Crystal; Space group; Theory; Volume per atom [Å³/atom]
hexagonal CuSi; #194; LDA; 16.3
monoclinic C₇H₅BrTe₂; #4; r2SCAN+D3(BJ); 14.8